We ran r2SCAN on an O atom (bonded to 1 Ga and 3 Zn; 3.22 Å from the defect) at an O vacancy holding one H (charge -1; as H on metal; the missing O was bonded to 1 Ga and 2 Zn; nearest metals Zn at 1.3 Å, Zn at 1.6 Å, Ga at 1.7 Å, In at 3.1 Å and Zn at 3.5 Å) in low-density a-InGaZnO4 (ρ = 5.24 g/cm³) (remark: not checked against measurements; a learned potential made the glass; metals trap two of the electrons, and in HSE06 such forms are almost never as stable as charge +1; without the cell's charged background, about 0.2 eV higher per unit of positive charge; with the core hole its sign may differ) and found that its initial-state O 1s core-level shift (CLS) from the mean O binding energy in the defect-free film is 0.26 eV and its defect-induced initial-state shift in the O 1s binding energy of the same atom is -0.02 eV.
We ran r2SCAN on an O atom (bonded to 1 In and 3 Zn; 3.06 Å from the defect) at interstitial H (charge +1; as a hydroxyl; nearest metals Zn at 2.4 Å, Zn at 2.4 Å, Zn at 2.5 Å, Zn at 2.9 Å and Zn at 2.9 Å) in indium zinc oxide (amorphous, 1 In per 3 Zn) (remark: not checked against measurements; a learned potential made the glass; without the cell's charged background, about 0.2 eV higher per unit of positive charge; with the core hole its sign may differ) and found that its initial-state O 1s core-level shift (CLS) from the mean O binding energy in the defect-free film is 0.14 eV and its defect-induced initial-state shift in the O 1s binding energy of the same atom is 0.09 eV.
We ran r2SCAN on an O atom (bonded to 1 Ga and 3 Zn; 3.18 Å from the defect) at an O vacancy (charge 0; the missing O was bonded to 4 Zn; nearest metals Zn at 1.4 Å, Zn at 1.9 Å, Zn at 1.9 Å, Ga at 3.3 Å and Zn at 3.5 Å) in gallium zinc oxide (amorphous, 1 Ga per 5 Zn) (remark: not checked against measurements; a learned potential made the glass; with the core hole its sign may differ) and found that its initial-state O 1s core-level shift (CLS) from the mean O binding energy in the defect-free film is 0.39 eV and its defect-induced initial-state shift in the O 1s binding energy of the same atom is -0.06 eV.
When an O atom (bonded to 2 Ga and 1 Zn; 2.42 Å from the defect) at an O vacancy holding one H (charge -1; as H on metal; the missing O was bonded to 2 Ga and 1 Zn; nearest metals Ga at 1.4 Å, Zn at 1.5 Å, Ga at 2.1 Å, Zn at 3.1 Å and Ga at 3.3 Å) in amorphous Ga-Zn oxide (Ga:Zn = 2:1) is calculated with r2SCAN (remark: not checked against measurements; a learned potential made the glass; metals trap two of the electrons, and in HSE06 such forms are almost never as stable as charge +1; without the cell's charged background, about 0.2 eV higher per unit of positive charge; with the core hole its sign may differ), the initial-state O 1s core-level shift (CLS) from the mean O binding energy in the defect-free film is -0.42 eV and the defect-induced initial-state shift in the O 1s binding energy of the same atom is -0.66 eV.
We ran r2SCAN on an O atom (bonded to 3 Ga; 1.99 Å from the defect) at interstitial H (charge +1; as a hydroxyl; nearest metals Ga at 2.4 Å, Ga at 2.6 Å, In at 2.7 Å, Ga at 2.9 Å and Ga at 3.6 Å) in indium gallium oxide (amorphous, 1 In per 5 Ga) (remark: not checked against measurements; a learned potential made the glass; without the cell's charged background, about 0.2 eV higher per unit of positive charge; with the core hole its sign may differ) and found that its initial-state O 1s core-level shift (CLS) from the mean O binding energy in the defect-free film is -0.13 eV and its defect-induced initial-state shift in the O 1s binding energy of the same atom is 0.10 eV.
We ran r2SCAN on an O atom (neighbours Zn at 1.94 Å (which has 4 O), In at 2.05 Å (5 O), Zn at 2.16 Å (4 O), In at 2.23 Å (6 O); 2.89 Å from the defect) at an O vacancy holding one H (charge +1; as H on metal; the missing O was bonded to 1 In and 3 Zn; nearest metals Zn at 1.9 Å, Zn at 2.0 Å, Zn at 2.2 Å, In at 2.4 Å and Zn at 3.0 Å) in indium zinc oxide (amorphous, 1 In per 1 Zn) (remark: not checked against measurements; a learned potential made the glass; without the cell's charged background, about 0.2 eV higher per unit of positive charge; with the core hole its sign may differ) and found that its initial-state O 1s core-level shift (CLS) from the mean O binding energy in the defect-free film is -0.16 eV and its defect-induced initial-state shift in the O 1s binding energy of the same atom is 0.62 eV.
We ran r2SCAN on an O atom (bonded to 2 In, 1 Ga and 1 Zn; to 1 In, 1 Ga and 2 Zn without the defect; 2.23 Å from the defect) at an O vacancy (charge 0; the missing O was bonded to 2 In and 1 Ga; nearest metals Ga at 1.6 Å, In at 1.7 Å, In at 2.2 Å, Zn at 2.7 Å and Ga at 2.7 Å) in amorphous InGaZnO_x (In/Ga/Zn molar ratio 1/3/2) (remark: not checked against measurements; a learned potential made the glass; with the core hole its sign may differ) and found that its initial-state O 1s core-level shift (CLS) from the mean O binding energy in the defect-free film is 0.14 eV and its defect-induced initial-state shift in the O 1s binding energy of the same atom is 0.15 eV.
When an O atom (bonded to 2 Ga and 2 Zn; 2.77 Å from the defect) at an O vacancy holding one H (charge -1; as H on metal; the missing O was bonded to 2 Ga and 2 Zn; nearest metals Ga at 1.3 Å, Zn at 1.8 Å, Zn at 2.1 Å, Zn at 3.2 Å and Zn at 3.4 Å) in gallium zinc oxide (amorphous, 1 Ga per 1 Zn) is calculated with r2SCAN (remark: not checked against measurements; a learned potential made the glass; metals trap two of the electrons, and in HSE06 such forms are almost never as stable as charge +1; without the cell's charged background, about 0.2 eV higher per unit of positive charge; with the core hole its sign may differ), the initial-state O 1s core-level shift (CLS) from the mean O binding energy in the defect-free film is 0.29 eV and the defect-induced initial-state shift in the O 1s binding energy of the same atom is 0.15 eV.
When an O atom (bonded to 3 In and 1 Ga; 3.33 Å from the defect) at interstitial H (charge +1; as a hydroxyl; nearest metals Ga at 2.4 Å, Ga at 2.7 Å, In at 2.7 Å, Zn at 2.8 Å and Ga at 2.9 Å) in amorphous In-Ga-Zn oxide (In:Ga:Zn = 2:3:1) is calculated with r2SCAN (remark: not checked against measurements; a learned potential made the glass; without the cell's charged background, about 0.2 eV higher per unit of positive charge; with the core hole its sign may differ), the initial-state O 1s core-level shift (CLS) from the mean O binding energy in the defect-free film is 0.35 eV and the defect-induced initial-state shift in the O 1s binding energy of the same atom is 0.02 eV.
We ran r2SCAN on an O atom (bonded to 3 In; to 4 In without the defect; 2.98 Å from the defect) at an O vacancy (charge +2; the missing O was bonded to 3 In and 1 Zn; nearest metals Zn at 2.1 Å, In at 2.2 Å, In at 2.8 Å, In at 2.9 Å and Ga at 3.1 Å) in amorphous InGaZnO_x (In/Ga/Zn molar ratio 2/1/1) (remark: not checked against measurements; a learned potential made the glass; includes a lasting rearrangement of the glass; without the cell's charged background, about 0.2 eV higher per unit of positive charge; with the core hole its sign may differ) and found that its initial-state O 1s core-level shift (CLS) from the mean O binding energy in the defect-free film is -0.13 eV and its defect-induced initial-state shift in the O 1s binding energy of the same atom is -0.16 eV.
When an O atom (bonded to 2 In and 1 Ga; 3.13 Å from the defect) at an O vacancy (charge 0; the missing O was bonded to 1 In, 1 Ga and 1 Zn; nearest metals Ga at 1.5 Å, Zn at 1.6 Å, In at 2.1 Å, In at 3.2 Å and In at 3.4 Å) in amorphous In-Ga-Zn oxide (In:Ga:Zn = 4:2:3) is calculated with r2SCAN (remark: not checked against measurements; a learned potential made the glass; with the core hole its sign may differ), the initial-state O 1s core-level shift (CLS) from the mean O binding energy in the defect-free film is -0.11 eV and the defect-induced initial-state shift in the O 1s binding energy of the same atom is 0.10 eV.
When an O atom (neighbours Zn at 1.95 Å (which has 4 O), In at 2.11 Å (5 O), In at 2.16 Å (6 O), In at 2.24 Å (6 O)) in amorphous InGaZnO_x (In/Ga/Zn molar ratio 2/2/1) (defect-free quenched configuration #3) is calculated with r2SCAN (remark: not checked against measurements; a learned potential made the glass), the initial-state O 1s core-level shift (CLS) from the mean O binding energy in the defect-free film is 0.26 eV.
When an O atom (bonded to 4 In; 3.83 Å from the defect) at an O vacancy (charge +2; the missing O was bonded to 3 In; nearest metals In at 2.5 Å, In at 2.9 Å, In at 3.2 Å, In at 3.6 Å and In at 3.8 Å) in amorphous In2O3 is calculated with r2SCAN (remark: not checked against measurements; a learned potential made the glass; includes a lasting rearrangement of the glass; without the cell's charged background, about 0.2 eV higher per unit of positive charge; with the core hole its sign may differ), the initial-state O 1s core-level shift (CLS) from the mean O binding energy in the defect-free film is 0.03 eV and the defect-induced initial-state shift in the O 1s binding energy of the same atom is -0.01 eV.
When an O atom (bonded to 1 In, 2 Ga and 1 Zn; to 2 Ga and 1 Zn without the defect; 2.57 Å from the defect) at an O vacancy holding two H (charge 0; as two H on metals; the missing O was bonded to 1 Ga and 3 Zn; nearest metals Zn at 1.7 Å, Zn at 1.9 Å, Zn at 1.9 Å, Ga at 2.4 Å and In at 3.5 Å) in amorphous InGaZnO_x (In/Ga/Zn molar ratio 1/2/1) is calculated with r2SCAN (remark: not checked against measurements; a learned potential made the glass; includes a lasting rearrangement of the glass; with the core hole its sign may differ), the initial-state O 1s core-level shift (CLS) from the mean O binding energy in the defect-free film is -0.03 eV and the defect-induced initial-state shift in the O 1s binding energy of the same atom is -0.03 eV.
When an O atom (bonded to 2 Ga and 2 Zn; 3.67 Å from the defect) at interstitial H (charge -1; as a hydroxyl; nearest metals Ga at 2.4 Å, Ga at 2.6 Å, Ga at 2.6 Å, Ga at 2.8 Å and Zn at 2.8 Å) in gallium zinc oxide (amorphous, 5 Ga per 1 Zn) is calculated with r2SCAN (remark: not checked against measurements; a learned potential made the glass; it may ionize in a larger cell; metals trap two of the electrons, and in HSE06 such forms are almost never as stable as charge +1; includes a lasting rearrangement of the glass; without the cell's charged background, about 0.2 eV higher per unit of positive charge; with the core hole its sign may differ), the initial-state O 1s core-level shift (CLS) from the mean O binding energy in the defect-free film is 0.64 eV and the defect-induced initial-state shift in the O 1s binding energy of the same atom is 0.27 eV.
When an O atom (bonded to 3 In and 1 Ga; 3.84 Å from the defect) at interstitial H (charge -1; as a hydroxyl; nearest metals In at 2.6 Å, In at 2.6 Å, In at 2.6 Å, In at 2.7 Å and In at 3.4 Å) in amorphous In-Ga-Zn oxide (In:Ga:Zn = 10:1:1) is calculated with r2SCAN (remark: not checked against measurements; a learned potential made the glass; it may ionize in a larger cell; metals trap two of the electrons, and in HSE06 such forms are almost never as stable as charge +1; without the cell's charged background, about 0.2 eV higher per unit of positive charge; with the core hole its sign may differ), the initial-state O 1s core-level shift (CLS) from the mean O binding energy in the defect-free film is 0.61 eV and the defect-induced initial-state shift in the O 1s binding energy of the same atom is -0.07 eV.
When an O atom (bonded to 3 In; 3.01 Å from the defect) at an O vacancy holding two H (charge 0; as two H on metals; the missing O was bonded to 3 In; nearest metals In at 2.0 Å, In at 2.2 Å, In at 2.5 Å, Zn at 2.6 Å and In at 3.6 Å) in amorphous InGaZnO_x (In/Ga/Zn molar ratio 3/1/1) is calculated with r2SCAN (remark: not checked against measurements; a learned potential made the glass; with the core hole its sign may differ), the initial-state O 1s core-level shift (CLS) from the mean O binding energy in the defect-free film is -0.12 eV and the defect-induced initial-state shift in the O 1s binding energy of the same atom is 0.01 eV.
When an O atom (bonded to 4 In; 3.93 Å from the defect) at interstitial H (charge -1; as H on metal; nearest metals In at 1.9 Å, In at 2.1 Å, In at 2.9 Å, In at 3.0 Å and Zn at 3.4 Å) in amorphous InGaZnO_x (In/Ga/Zn molar ratio 4/1/1) is calculated with r2SCAN (remark: not checked against measurements; a learned potential made the glass; usually not the lowest form at this charge; without the cell's charged background, about 0.2 eV higher per unit of positive charge; with the core hole its sign may differ), the initial-state O 1s core-level shift (CLS) from the mean O binding energy in the defect-free film is -0.20 eV and the defect-induced initial-state shift in the O 1s binding energy of the same atom is 0.11 eV.
When an O atom (bonded to 1 In, 1 Ga and 1 Zn; 2.96 Å from the defect) at an O vacancy (charge +2; the missing O was bonded to 1 In and 2 Ga; nearest metals In at 2.2 Å, Ga at 3.0 Å, Ga at 3.0 Å, Zn at 3.1 Å and Ga at 3.4 Å) in amorphous In-Ga-Zn oxide (In:Ga:Zn = 1:1:2) is calculated with r2SCAN (remark: not checked against measurements; a learned potential made the glass; without the cell's charged background, about 0.2 eV higher per unit of positive charge; with the core hole its sign may differ), the initial-state O 1s core-level shift (CLS) from the mean O binding energy in the defect-free film is 0.11 eV and the defect-induced initial-state shift in the O 1s binding energy of the same atom is 0.13 eV.
When an O atom (bonded to 3 In and 1 Zn; to 2 In and 1 Zn without the defect; 3.51 Å from the defect) at interstitial H (charge -1; as H on metal; nearest metals In at 1.9 Å, In at 2.3 Å, Zn at 2.6 Å, Zn at 2.9 Å and In at 3.2 Å) in indium zinc oxide (amorphous, 5 In per 1 Zn) is calculated with r2SCAN (remark: not checked against measurements; a learned potential made the glass; usually not the lowest form at this charge; without the cell's charged background, about 0.2 eV higher per unit of positive charge; with the core hole its sign may differ), the initial-state O 1s core-level shift (CLS) from the mean O binding energy in the defect-free film is 0.05 eV and the defect-induced initial-state shift in the O 1s binding energy of the same atom is 0.26 eV.
We ran r2SCAN on an O atom (neighbours Ga at 1.83 Å (which has 5 O), Ga at 1.86 Å (4 O), In at 2.37 Å (3 O); 3.74 Å from the defect) at an O vacancy holding one H (charge -1; as H on metal; the missing O was bonded to 1 In and 3 Ga; nearest metals In at 2.0 Å, Ga at 2.1 Å, Ga at 2.2 Å, Ga at 2.4 Å and Ga at 3.2 Å) in indium gallium oxide (amorphous, 1 In per 2 Ga) (remark: not checked against measurements; a learned potential made the glass; metals trap two of the electrons, and in HSE06 such forms are almost never as stable as charge +1; without the cell's charged background, about 0.2 eV higher per unit of positive charge; with the core hole its sign may differ) and found that its initial-state O 1s core-level shift (CLS) from the mean O binding energy in the defect-free film is -0.25 eV and its defect-induced initial-state shift in the O 1s binding energy of the same atom is -0.42 eV.